Calculated properties

Within DD-r2SCAN, a P substitutional on N complexed with the F interstitial in wurtzite gallium(III) nitride (net spin 0 μB at charge +1 and 1 μB at charge 0) (remark: one charge is never the lowest (negative U); such values missed their lab check) is found to have a reorganisation energy λ for q = +1, starting at the q = 0 equilibrium geometry of 1.65 eV and a reorganisation energy λ for q = 0, starting at the q = +1 equilibrium geometry of 2.16 eV.
Within HSE06 on r2SCAN geometries, an O atom (bonded to 2 In and 2 Zn; to 2 In and 1 Zn without the defect; 3.00 Å from the defect) at an O vacancy holding two H (charge +2; as one H on metal and a hydroxyl; the missing O was bonded to 1 In, 1 Ga and 1 Zn; nearest metals Ga at 1.7 Å, In at 2.3 Å, Zn at 2.4 Å, In at 3.3 Å and Zn at 3.4 Å) in In-Ga-Zn oxide (amorphous, 2:1:2 metal atomic ratio) (remark: such values missed their lab check; a learned potential made the glass; the sign means little, as η is near 1) is found to have a NQCC C_Q for ¹⁷O of -2.15 MHz.
the third transition state in the aqueous cleavage of the Si-N bond of Si(NH2)2(OH)-N(SiH3)2 (a cluster model of silicon nitride) by HO2⁻ (keeping its O-O bond) (3 further explicit waters, etchant at 1 mol/L, associative path; at this point: Si-N breaks) was studied in B3LYP-D4/C-PCM, where its internuclear distance of the scissile Si–N bond to the leaving group equals 2.360 Å and its imaginary frequency magnitude equals 152 1/cm.
A Zn substitutional on Be complexed with a Be vacancy in wurtzite beryllia (in the lowest form on its migration path) was studied in DFT-r2SCAN (remark: a rival form or path lies close; not checked against measurements), where its lowest principal value of the elastic dipole tensor for q = -2, E$_F$ = E$_{VBM}$ (positive = expansive) equals 8.7 eV, its second-largest principal value of the elastic dipole tensor P$_{ij}$ at q = -2 with the Fermi level at the valence band edge (positive sign for expansion) equals 23.9 eV and its maximum principal elastic dipole, charge -2, E$_F$ − E$_{VBM}$ = 0 (positive for expansion) equals 24.8 eV.
the ligand exchange Rh(acac)(COD) + BCl$_3$ → Rh(COD)Cl + BCl$_2$OC(CH$_3$)(CHC(CH$_3$)(O)) in the gas phase (acac: acetylacetonate, cod: 1,5-cyclooctadiene) was studied in ωB97M-V//ωB97X-D3(BJ), where its Eckart tunneling correction factor for the highest transition state at 100 °C equals 1, its Eckart tunneling correction factor for the highest transition state at 200 °C equals 1, its Eckart tunneling correction factor for the highest transition state at 300 °C equals 1 and its Eckart tunneling correction factor for the highest transition state at 400 °C equals 1.
Within DFT-PBEsol, the band of the wag of CH2 bonded to two Mo and N (mixed with the rock of CH3 bonded to N; one mode per cell) at the reacting site after the step NMe2* → MeN=CH2* + H* (earlier: NMe2 is adsorbed alone) on clean Mo(110) surface (1.1 nm² cell) (remark: not checked against measurements; the product may have lower forms) is found to have an infrared intensity per cell for polarization perpendicular to the surface of 0.1 km/mol.
A C atom (in CH3; bonded to 3 H, and to Zn of the surface) of reacted AlMe3 (split into C2H6Al (on O) and CH3 (on Zn)) on (0001)-oriented wurtzite-phase ZnO, surface-hydroxylated to 5.6 bridging OH groups/nm² (coverage 0.92 per nm²) was studied in r2SCAN+rVV10 (remark: the slab has an unscreened polarization field; other products may be lower), where its min. C-H bond distance equals 1.09 Å, its longest C–H bond length equals 1.10 Å, its r(C_ads–Zn_surf) equals 2.00 Å and its z coordinate relative to the highest non-hydrogen atom of the slab without adsorbate equals 0.9 Å.
the dissociation of adsorbed SiCl₂CH₃ to adsorbed SiClCH₃ and Cl on Sc/Si-terminated ScSi(010) (unit cell with c < a < b) was studied in harmonic transition-state theory on RPBE//rev-vdW-DF2 (remark: no saddle was found on the path; a reactant or product has no intact minimum; further bonds break past the saddle), where its log10 of the forward rate coefficient in s⁻¹ at 200 °C equals 12.9, its log10 of the forward rate coefficient in s⁻¹ at 300 °C equals 13.0 and its log10 of the forward rate coefficient in s⁻¹ at 400 °C equals 13.1.
Within rev-vdW-DF2, the band of the O-H stretch of OH bonded to Si (2 modes per cell) at the reacting site after the step Hf-O-H* + HfCl4 → Hf-O-HfCl3* + HCl (earlier: HfCl4 binds at O-H and loses Cl as HCl, then H2O replaces the grafted group's Cl with OH, releasing HCl (three times)) on α-cristobalite SiO$_2$(101) with a single-silanol density of 4.9 nm⁻² (1.6 nm² cell) (remark: such values missed their lab check in r2SCAN+rVV10; the product may have lower forms) is found to have an intensity-weighted average harmonic wavenumber of 3653 1/cm.
Within transition-state theory with Eckart tunneling on ωB97M-V//ωB97X-D3(BJ), the gas-phase protolysis Nb((CH3)3CN)(N(CH3)2)3 + (CH3)3CNH2 → Nb((CH3)3CNH)((CH3)3CN)(N(CH3)2)2 + HN(CH3)2 (remark: this method missed its lab check on rates) is found to have a decadic logarithm of the reaction rate constant in cm³ per molecule per second at 100 °C in the high-pressure limit of -18.6, a decadic logarithm of the reaction rate constant in cm³ per molecule per second at 200 °C in the high-pressure limit of -18.2, a decadic logarithm of the reaction rate constant in cm³ per molecule per second at 300 °C in the high-pressure limit of -17.9 and a decadic logarithm of the reaction rate constant in cm³ per molecule per second at 400 °C in the high-pressure limit of -17.6.
The 12 O atoms (those within 4 Å of the defect) at an O vacancy holding one H (charge +1; as H on metal; the missing O was bonded to 2 In and 2 Zn; nearest metals Zn at 1.9 Å, Zn at 1.9 Å, In at 2.1 Å, In at 2.5 Å and Zn at 3.7 Å) in In-Ga-Zn oxide (amorphous, 3:1:1 metal atomic ratio) was studied in DFT-r2SCAN (remark: not checked against measurements; a learned potential made the glass; without the cell's charged background, about 0.2 eV higher per unit of positive charge), where its average initial-state O 1s BE shift vs. the same atoms in the defect-free cell equals 0.08 eV.
a lone Sb adatom on TiN(111) with O filling all the sites that the next N layer would occupy was studied in transition-state theory on RPBE with r2SCAN+rVV10's prefactor (remark: the same calculation in r2SCAN+rVV10 missed its lab check on barriers; an idealized termination), where its hopping rate per path in the easiest direction at 25 °C equals 1.5e+08 s⁻¹, its hopping rate per path in the easiest direction at 100 °C equals 1e+09 s⁻¹, its hopping rate per path in the easiest direction at 250 °C equals 9e+09 s⁻¹ and its hopping rate per path in the easiest direction at 400 °C equals 3e+10 s⁻¹.
Within HSE06 (partly with r2SCAN force constants) + T-matrix and Boltzmann transport, a C substitutional on In in w-indium(III) nitride (charge +1, C relaxed off the site, no free-carrier scattering, averaged over directions) (remark: the same calculation in r2SCAN missed its lab check on dopants that give free carriers; the defect's scattering is probably a little low; from a small supercell, whose images affect the defect strongly; rough, as an atom is too loosely held to be harmonic) is found to have a κ$_{ph}$ (T = 300 K, n$_{def}$ = 1 × 10¹⁷ cm⁻³) of 129 W/(m·K), a k$_L$ (300 K, defect conc. 1e18 cm⁻³) of 117 W/(m·K), a lattice heat conductivity for 1 × 10¹⁹ defects per cubic centimeter at 300 K of 72.5 W/(m·K) and a κ$_L$ at 300 K with 1 × 10²⁰ defects/cm³ of 21.2 W/(m·K).
the reaction Rh(acac)(cod)* → Rh(cod)* + acac* on Rh(211) precovered with 11.2 H per nm² (1.78 nm² cell, acac: acetylacetonate, cod: 1,5-cyclooctadiene) was studied in r2SCAN+rVV10//rev-vdW-DF2 (remark: the same calculation in rev-vdW-DF2 missed its lab check on clean surfaces' barriers; any barrier to entering the layer is left out; only an estimate, as no saddle converged; the slab's lower magnetic state isn't used), where its transition-state energy relative to the gas-phase reactant equals -2.56 eV.
The reaction Si-O + NH3 → Si-NH2 + H-O of one molecule with one Si-O bond in HfSiO$_4$ in non-crystalline form (at one 1.62 Å bond picked as typical, with the attacked Si bonded to 4 O, and the leaving O to 2 Si at an angle of 133° to the bond) was studied in PBE0-D3(BJ) on r2SCAN+rVV10 geometries (remark: the same calculation in r2SCAN+rVV10 missed its lab check on reaction energies; a learned potential made the glass; other bonds change too; the search is unsure in glasses with a metal; the search may have missed a lower form), where its reaction energy relative to the gas-phase molecule and the pristine glass (negative = exothermic) equals -0.55 eV.
A surface Cl atom (bonded to Hf of the adsorbate; level with the adsorbate-free surface's top heavy atom) beside reacted Hf(NMe2)4 (turned into C8H24ClHfN4 (with Cl from the slab, on Si)) on (2×1)-reconstructed Si$_{0.5}$Ge$_{0.5}$(100) with each dimer atom capped by a single Cl (coverage 0.82 per nm²) was studied in r2SCAN+rVV10 (remark: one random arrangement of the alloy; other products may be lower), where its d(Cl–Hf_ads) equals 2.53 Å.
Within TASK, a Si vacancy near the interface of SiO2 on 4H-SiC(11-20) (3.8 Å into the 4H-SiC from interface 1, at a site bonded to 4 C) (remark: one site in one model; the same calculation in HSE06 missed its lab check) is found to have a Hubbard U of the defect level, U_eff, with q = -2 as the middle charge state of 0.55 eV and a Hubbard U of the defect level, U_eff, with q = -3 as the middle charge state of 0.56 eV.
Within LAK with a full core hole on r2SCAN geometries, an O atom (neighbours Ga at 1.80 Å (which has 4 O), Ga at 1.92 Å (4 O), In at 2.22 Å (6 O); 3.12 Å from the defect) at an O vacancy (charge 0; the missing O was bonded to 3 Ga; nearest metals Ga at 1.5 Å, Ga at 1.6 Å, Ga at 2.6 Å, In at 3.1 Å and Ga at 3.4 Å) in amorphous indium-gallium oxide (1:2 In:Ga) (1 eV broadening, energy scale calibrated to ZnO's measured peak) (remark: such values missed their lab check; a learned potential made the glass) is found to have a leading-edge position of the O K-edge XAS at σ$_{abs}$ = 0.25 Mb of 532.35 eV, a normalized first moment of the O K-edge XAS spectrum over 528–548 eV of 538.67 eV, an energy of the 1st of 3 peaks in the oxygen K-edge X-ray absorption spectrum of 534.0 eV, an energy of the 2nd of 3 peaks in the O K-edge XANES of 538.1 eV and an E$_{peak}$ (O K-edge absorption, peak 3 of 3) of 547.0 eV.
A Ga substitutional on Al complexed with a La substitutional on Al in α-aluminum oxide (in its lowest form at each charge) was studied in DFT-HSE06 (remark: it may have changed its form; not checked against measurements), where its ΔE$_{form}$ (-2% biaxial strain, (001) plane, q = -2, E$_F$ at VBM) equals 1761 meV.
gaseous PH2(SMe) (name: (methanethiolato)phosphine) was studied in binary-encounter-Bethe (BEB) theory on G0W0 levels//ωB97X-D3(BJ) (remark: not checked against measurements), where its σ$_{ion}$ (total, electron impact, 10 eV) equals 0.121 Å², its σ$_{ion}$ (total, electron impact, 12 eV) equals 0.924 Å², its σ$_{ion}$ (total, electron impact, 15 eV) equals 2.45 Å², its σ$_{ion}$ (total, electron impact, 20 eV) equals 5.31 Å², its σ$_{ion}$ (total, electron impact, 30 eV) equals 9.08 Å² and its σ$_{ion}$ (total, electron impact, 50 eV) equals 11.6 Å².
Within DD-r2SCAN, a Ca substitutional on Ga complexed with a Fe substitutional on Ga in monoclinic gallium(III) oxide (in its lowest form at each charge) (remark: the supercell may bias an open shell's anisotropy; not checked against measurements) is found to have a strain derivative of the formation energy in charge state 0 under tensile biaxial strain in the (001) plane of -238 meV/% and a strain coefficient of the formation energy for uniaxial stress along [100], tension positive, charge state q = 0 of -79 meV/%.
The removal of one surface atom as NH3(g) on initially bare β-Si3N4(10-10), after adsorbing 6.0 H per nm² (1.32 nm² cell) was studied in HSE06//r2SCAN+rVV10 (remark: not checked against measurements; a rebuilt layer, which a real surface needn't reach; an upper bound), where its removal energy of the most easily removed site found, with surface species providing any ligands equals 4.91 eV.
A Zn atom (bonded to 4 O; 3.88 Å from the defect) at interstitial H (charge -1; as H on metal; nearest metals Zn at 1.6 Å, Zn at 1.9 Å, In at 2.0 Å, Zn at 2.2 Å and In at 3.4 Å) in In-Ga-Zn oxide (amorphous, 5:1:6 metal atomic ratio) was studied in HSE06 on r2SCAN geometries (remark: such values missed their lab check; a learned potential made the glass; usually not the lowest form at this charge), where its C_Q(⁶⁷Zn) equals -10.2 MHz.
Cl on Si's site near Si on Ti's site in titanium disilicide [Fddd] (with a the shortest axis and c the longest) was studied in DFT-r2SCAN (remark: not checked against measurements), where its formation energy relative to that of off-center Cl on Ti's site equals -0.60 eV.